Computed values

Formula & Symmetry & Case & Method & Remark & Result \\
\hline
O2 on Se's site in free-standing monolayer 1T-SnSe2 & - & - & r2SCAN+rVV10 & the same atoms are lower as another defect; one charge is never the lowest in HSE06 (negative U); such values missed their lab check & double donor level (2+/+) above E$_v$ -0.07 eV; double donor level (2+/+) below E$_c$ 1.17 eV; (+2/+1) charge transition level relative to the vacuum level -6.41 eV \\
[InCl$_3$(H$_2$O)$_3$] = [InCl$_3$(OH)(H$_2$O)$_2$]⁻ + H⁺ in aqueous solution & - & - & DLPNO-CCSD(T)/CBS//B3LYP-D4 plus ωB97M-V/SMD solvation with no outer waters and a literature proton hydration energy & the same calculation in ωB97M-V/SMD missed its lab check; the method's mean absolute error on like measurements is 4.4 log units & acidity constant pK_a at 25 °C 7.1 \\
polar orthorhombic (Pca21) HfO2 with Ba on 9.38% of the cation sites and compensating vacancies on 4.69% of the O sites & - & stress-free, one quasi-random Hf29Ba3O61 cell, uniform polarization reversal with oxygen crossing the cation planes, through Pbcm & r²SCAN & the same calculation in r2SCAN+rVV10 missed its lab check; a more distorted form of the stress-free polar phase is lower; includes an atom's hop to another site; real films switch at far lower fields & forward intrinsic coercive field (maximum-slope estimate from the switching path) 19.4 MV/cm; intrinsic coercive field from the maximum slope of the switching path, backward 19.1 MV/cm \\
ZrGa$_2$ intermetallic & No. 65 & r2SCAN structure, axes a < c < b & r2SCAN + spin-orbit coupling + Boltzmann transport with a constant mean free path & the same calculation in r2SCAN missed its lab check; a component's sign depends on the scattering that is assumed & normal Hall coefficient at 295 K (low field along a, negative for n-type conduction) 1.71 ×10⁻¹⁰ m³/C; ordinary low-field Hall coefficient R$_H$ for B ∥ b at 295 K (negative for electrons) 6.69 ×10⁻¹⁰ m³/C; 295 K low-field ordinary Hall coefficient (B along c, electrons negative, holes positive) 3.74 ×10⁻¹⁰ m³/C; directionally averaged low-field Hall coefficient R$_0$ at T = 295 K 4.05 ×10⁻¹⁰ m³/C \\
adlayer of CO on the Si-terminated (10$\bar{1}$2) surface of NbSi$_2$ & - & 1.53 nm² cell & RPBE//rev-vdW-DF2 & not checked against measurements & average adsorption energy per adsorbate at a coverage of 0.7 nm⁻² (negative if bound) -1.02 eV; average adsorption energy per adsorbate at a coverage of 2.0 nm⁻² (negative if bound) -0.95 eV; average adsorption energy per adsorbate at a coverage of 3.9 nm⁻² (negative if bound) -0.84 eV; average adsorption energy per adsorbate at a coverage of 5.9 nm⁻² (negative if bound) -0.72 eV; average adsorption energy per adsorbate at a coverage of 6.5 nm⁻² (negative if bound) -0.64 eV; average adsorption energy per adsorbate at a coverage of 7.8 nm⁻² (negative if bound) -0.54 eV \\
free-standing InSe monolayer with Na at the In site & - & - & rev-vdW-DF2 & the same atoms are lower as another defect; a lower bound, as the guest's own compounds aren't counted; not checked against measurements & formation energy at q = 0 under indium-rich conditions with body-centered cubic sodium as the Na source 0.71 eV; formation energy at q = 0 under selenium-rich conditions with body-centered cubic sodium as the Na source -0.18 eV \\
electron-induced loss of a singly charged hydrogen cation from gas-phase PHCl leaving neutral PCl and 2 free electrons & - & - & CCSD(T)//ωB97X-D3(BJ) & not checked against measurements & thermochemical threshold at 0 K 16.62 eV \\
amorphous InGaZnO4 of low density (4.75 g/cm³) & - & Zn atom (bonded to 4 O; 2.39 Å from the defect) at interstitial H (charge +1; as a hydroxyl; nearest metals Zn at 2.4 Å, Ga at 2.5 Å, Ga at 2.6 Å, In at 2.8 Å and In at 3.0 Å) & HSE06 on r2SCAN geometries & such values missed their lab check; a learned potential made the glass; includes a lasting rearrangement of the glass & ⁶⁷Zn quadrupolar coupling constant C_Q 28.6 MHz \\